DFT results

Within ωB97X-D3(BJ), gaseous MoOCl(NEtMe)⁺ (doublet, cation of: chloro(ethylmethylamido)oxomolybdenum) is found to have a zero-point energy of 3.163 eV.
Within ωB97X-D3(BJ), gaseous SiH2Me2⁺ (doublet, cation of: dimethylsilane) is found to have a zero-point energy of 2.363 eV.